Computed values

* Ga7P6As (Cm), Ge_P center (site 4 of 6), 1 in 12: OFR2 (remark: doubtful: it includes the strain energy of another functional's geometry) substitution energy 1.55 eV
* AuCu (Pm-3m), (110) surface, 4.3 Å film: LDA E_vac − E_F 5.36 eV
* Mg3PtPd2Ga3 (P-62m): PBEsol E_f -0.62 eV/atom
* V4Cr3Ga (P4/mmm): HISS near-Fermi-level density of states (DOS, window half-width ≈ 0.4 eV) 0.507 states/eV per atom